According to PBEsol, the (110) surface of Co2PtCu2 (Immm) (8.4 Å film) has a total magnetic moment per atom of 0.71 μB/atom.
At the r²SCAN level, the (101) surface of Ti4VFe5 (P4/mmm) (11.4 Å film) (remark: doubtful) shows a total magnetic moment per atom of 0.34 μB/atom.
At the r²SCAN level, MgMn2Cl6 (C2/m) (remark: not the ground state) shows a total magnetic moment per atom of 1.11 μB/atom.
According to PBEsol, a (10-10) film of Zr3Mn3Ge2Si (about 11 Å thick (on the ordered crystal's own axes), with Ga for the outermost Ge) has a total magnetic moment per atom of 0.73 μB/atom.
According to PBEsol, Co8Mn3AlGa4 (Pm-3m) has a total magnetic moment per atom of 0.77 μB/atom.
At the PBEsol+SOC level, the (001) face of MnPt6Ni5 (P2/m, #10) (6.5 Å film) shows a total magnetic moment per atom of 0.65 μB/atom.
At the r²SCAN level, the (001) surface of VFePt2 (Pmmn) (9.4 Å film) (remark: doubtful) shows a total magnetic moment per atom of 0.36 μB/atom.
According to r²SCAN, FeTeO3F (P21/c) (remark: not the ground state) has a total magnetic moment per atom of 0.83 μB/atom.
At the r²SCAN level, the (001) surface of CoPt (P4/nmm) (7.2 Å film) (remark: doubtful) shows a total magnetic moment per atom of 1.17 μB/atom.
According to N12, MnRuCoSn (F-43m, #216) has a total magnetic moment per atom of 1.02 μB/atom.
At the LDA level, FeGa2Al6 (P-62m, #189) shows a total magnetic moment per atom of 0.03 μB/atom.
At the PBEsol level, the (100) face of PtNi8 (I4/mmm, #139) (11.2 Å film) shows a total magnetic moment per atom of 0.62 μB/atom.
At the r²SCAN level, the (110) face of ErTl (Pm-3m, #221) (10.6 Å film) (remark: doubtful: the cells may be in different spin or electronic states, so their differences needn't come from the stated change) shows a total magnetic moment per atom of 1.40 μB/atom.
According to v2-sregTM, MnSnSe4 (C2/m, #12) has a total magnetic moment per atom of 0.49 μB/atom.
According to vdW-DF2, full-Heusler TiCo2Si has a total magnetic moment per atom of 0.50 μB/atom. Experimentally, it has a saturation moment per atom of 0.49 μB (L2_1).
At the HSE06 level, the (11-20) face of CuO2Br (R-3m, #166) (7.9 Å film) shows a total magnetic moment per atom of 0.32 μB/atom.
At the PBEsol level, the (110) surface of FePdNi4 (C2/m) (12.8 Å film) shows a total magnetic moment per atom of 0.96 μB/atom.
At the HSE06 level, the (110) face of RuNbO4 (I41md, #109) (7.2 Å film) shows a total magnetic moment per atom of 0.17 μB/atom.
At the PBEsol level, the (110) face of Mn3FeNi2 (P4/mmm, #123) (8.1 Å film) (remark: doubtful) shows a total magnetic moment per atom of 1.73 μB/atom.
At the optB86b-vdW level, the (11-20) surface of TiVN (P3m1) (8.7 Å film) shows a total magnetic moment per atom of 0.11 μB/atom.
According to r²SCAN, CoNiCu2 (P3m1, #156) has a total magnetic moment per atom of 0.63 μB/atom.
At the PBEsol+U level, BaVF6 (R-3, #148) shows a total magnetic moment per atom of 0.12 μB/atom.
At the HSE06 level, Cu2ZnO4 (Fd-3m) shows a total magnetic moment per atom of 0.57 μB/atom.
At the HISS level, the (100) face of BaY2NiO5 (Immm, #71) (5.6 Å film) (remark: not the ground state) shows a total magnetic moment per atom of 0.22 μB/atom.
At the v2-sregTM level, Ca4RuO6 (R-3c, #167) shows a total magnetic moment per atom of 0.18 μB/atom.
At the r²SCAN+rVV10 level, the (110) face of Zr5RuCo4 (P4/mmm, #123) (6.7 Å film) shows a total magnetic moment per atom of 0.20 μB/atom.
At the SOGGA level, a (001)-oriented slab of TiIn (about 10 Å thick ({10-10} on the underlying hexagonal axes), with Cd for the outermost In) shows a total magnetic moment per atom of 0.60 μB/atom.
At the optB88-vdW level, TiTaO4 (P2/c, #13) shows a total magnetic moment per atom of 0.16 μB/atom.
According to HSE06, the (110) face of TaMn2Ge (Fm-3m, #225) (4.2 Å film) has a total magnetic moment per atom of 1.42 μB/atom.
According to HSE06, the (001) surface of MnO2 (Fd-3m) (8.0 Å film) (remark: not the ground state) has a total magnetic moment per atom of 1.00 μB/atom.
According to PBEsol, the (11-20) surface of RhCo5Ni (R3m) (6.3 Å film) has a total magnetic moment per atom of 1.44 μB/atom.
At the r²SCAN level, the (110) face of L21 TiFe2Al (8.1 Å film) (remark: doubtful) shows a total magnetic moment per atom of 0.51 μB/atom.